Computed values

LDA on r2SCAN+rVV10 geometries gives a free-standing (201) slab of antipolar orthorhombic (Pbca) Hf0.5Zr0.5O2 with 8 cation layers (10.0 x 5.2 x 5.1 Å reference cell for hkl, interleaved Hf and Zr planes, top and bottom surfaces each with 6 H2O adsorbed per 75 Å² cell) (remark: not checked against measurements; some molecules are loosely bound and turn easily; sensitive to the arrangement of H) a magnitude of the difference between its faces' vacuum levels of 0.21 eV.
PBEsol on r2SCAN+rVV10 geometries predicts that a (111)-cut slab of cubic HfO2 (P-43m) with 5 cationic layers and vacuum on both sides (double-sided H2O adsorption, 4 per side per 44 Å² cell) (remark: not checked against measurements; the film left that phase as it relaxed, and what it became depends on the search; some molecules are loosely bound and turn easily; sensitive to the arrangement of H) has a magnitude of the difference between its faces' vacuum levels of 3.19 eV.
LDA on r2SCAN+rVV10 geometries predicts that a free-standing (11-20) film of 4 cation layers cut from α (corundum, R-3c) Ga2O3 (indexed on a 5.0 × 5.0 × 13.4 Å cell, bare) (remark: not checked against measurements) has a magnitude of the difference between its faces' vacuum levels of 0.00 eV.
r2SCAN on r2SCAN+rVV10 geometries gives a c-ZrO2 (111) slab in vacuum (Fm-3m, 5 cation layers) (2 × (O → NH) per face per cell, cell area 45 Å²) (remark: not checked against measurements; the film left that phase as it relaxed, and what it became depends on the search; sensitive to the arrangement of H) a magnitude of the difference between its faces' vacuum levels of 0.00 eV.